Q: What does r²SCAN give for orthorhombic Mn₅Co intermetallic [Pmmm] (remark: doubtful: it includes the strain energy of another functional's geometry)?
A: The formation energy from the elements is 0.50 eV per atom.

As measured, TiS2 (P-3m1) has a formation enthalpy of -400.8 kJ/mol, or -1.385 eV/atom (298.15 K).
Task: estimate the r2SCAN+D3(BJ) result for cubic TiS₂ (titanium sulfide) [Pa3̄].
Answer: formation energy from the elements -1.27 eV per atom

Task: estimate the MS2 result for MoPd [R-3m] (remark: doubtful: it includes the strain energy of another functional's geometry).
Answer: formation energy from the elements 0.11 eV per atom

Task: estimate the LDA result for Ba2SrAlO [P4/mmm].
Answer: formation energy from the elements -1.39 eV per atom

Q: What does r²SCAN give for rhombohedral Ga₇P₂As₄Sb [R3m]?
A: The formation energy from the elements is -0.41 eV per atom.

Task: estimate the r²SCAN result for rhombohedral Ta₂Si₅C₇ [R3m].
Answer: formation energy from the elements -0.13 eV per atom

Task: estimate the r²SCAN result for orthorhombic CaAgZnSi₂ (calcium silver zinc silicide) [F222] (F222 order).
Answer: formation energy from the elements -0.34 eV per atom

Task: estimate the GGA-PBEsol result for orthorhombic Ga₂Rh₂ZrHfMg₂ [Fmm2].
Answer: formation energy from the elements -0.52 eV per atom

Q: What does RPA@PBEsol give for tetragonal FeRhCo₂ intermetallic [P4/mmm] (remark: doubtful: it includes the strain energy of another functional's geometry)?
A: The formation energy from the elements is -0.01 eV per atom.

Task: estimate the r²SCAN result for cubic Ba₂PtFeZn₆ intermetallic [Fm3̄m].
Answer: formation energy from the elements -0.22 eV per atom

Task: estimate the rSCAN result for rhombohedral InB₂Al₄N₇ [R3m] (remark: doubtful: it includes the strain energy of another functional's geometry).
Answer: formation energy from the elements -1.01 eV per atom

Task: estimate the HSE06 result for tetragonal Mn₂Ni₂Au intermetallic [P4/mbm] (remark: doubtful: it includes the strain energy of another functional's geometry).
Answer: formation energy from the elements -0.12 eV per atom